Simulation summary

Formula & Symmetry & Case & Theory & Calculated largest gap near EF [eV] & Calculated gap between the highest occupied and lowest unoccupied levels [eV] \\
\hline
Cs₃H₂Br & P3̄m1 & neutral Cs vacancy (V_Cs) (next to 6 H), 24-atom cell & r²SCAN & 3.224 & 0.000 \\
Rb₂AuCl & R3̄m & - & r2SCAN+D4 & 3.059 & 3.059 \\